Calculated properties

Within r²SCAN, Li substituting for Cd in double perovskite Ba2CdWO6 (space group Fm-3m) (1 in 4) (remark: doubtful) is found to have a substitution energy E<sub>sub</sub> of 0.36 eV. Within LDA, a tungsten atom occupying a silicon lattice site (site 2 of 2) in SiSe<sub>2</sub> (space group #14) (substitution level 1/8) (remark: doubtful: it includes the strain energy of another functional's geometry) is found to have a substitution energy E<sub>sub</sub> of 2.48 eV.